Simulation summary

compound	case	theory	remark	segregation energy from a substitutional site in bulk NiAl (negative if bound) [eV]
P substituting for Al at the Σ5 (310)[001] symmetric tilt grain boundary in NiAl with the CsCl structure	on the most open Al site of the GB, 1 solute/0.78 nm²	r2SCAN	not checked against measurements	0.14